{"compound": "W2MoSiGe5", "space_group": "C2", "method": "DFT (LDA)", "mean distance from Si to its 10 nearest neighbours [Å]": 2.668, "mean distance from Ge to its 10 nearest neighbours [Å]": 2.683}
{"compound": "MoW₂Si₃Ge₃", "space_group": "C2", "method": "DFT (LDA)", "mean distance from Si to its 10 nearest neighbours [Å]": 2.644, "mean distance from Ge to its 10 nearest neighbours [Å]": 2.647}